DFT-PBEsol predicts that Fe3Co3Pt2 (P4mm) has a formation energy per atom of -0.1 eV per atom.